DFT results

[r²SCAN] β-trisilicon tetranitride, Ti–C complex (Ti(Si)–C(Si)), charge state -2 (remark: the ground state's spin is unsure): Bader charge of Si (one atom 2.8 Å from the defect's centre) = 3.08 e, Bader charge of N (mean over 2 atoms 2.8 Å from the defect's centre) = -2.13 e, Bader charge of Si (one atom 2.9 Å from the defect's centre) = 3.07 e, Bader charge of N (one atom 3.1 Å from the defect's centre) = -2.32 e, Bader charge of Si (one atom 3.4 Å from the defect's centre) = 3.08 e, Bader charge of N (one atom 3.6 Å from the defect's centre) = -2.21 e
[r²SCAN] 4H-SiC (P63mc), Ge on Si's site next to a vacancy of C, 4H polytype, charge 0, on the C site with 4 Si at 1.89 Å and the Si site with 4 C at 1.89 to 1.90 Å (remark: the vacancy's electrons may be shared out unevenly): Bader charge of Si (one atom 2.2 Å from the defect's centre) = 2.13 e, Bader charge of Si (mean over 2 atoms 2.4 Å from the defect's centre) = 1.99 e, Bader charge of C (mean over 2 atoms 2.5 Å from the defect's centre, the lower in value of 2 sorts there) = -2.48 e, Bader charge of C (one atom 2.5 Å from the defect's centre, the higher in value of 2 sorts there) = -2.40 e, Bader charge of C (mean over 2 atoms 3.1 Å from the defect's centre) = -2.68 e, Bader charge of Si (mean over 4 atoms 3.2 Å from the defect's centre) = 2.78 e